Compound  System  Theory  Remark  Ru 3d5/2 BE shift from the substrate signal [eV]  Initial-state component of the Ru 3d5/2 binding energy shift with respect to the substrate line [eV]  Core-hole screening contribution to the Ru 3d5/2 BE shift relative to the substrate signal [eV]
clean RuAl(110) slab  surface Ru atom (bonded to H, 6 Al and 4 Ru, and to C and Al of the adsorbate; 0.2 Å above the adsorbate-free surface's top heavy atom) beside intact adsorbed AlEt3, adsorbed at a surface density of 1.00 × 10¹⁴ per cm²  r2SCAN ΔSCF on r2SCAN+rVV10 geometries  its lab check passed, but had no case like this  0.17  0.26  -0.09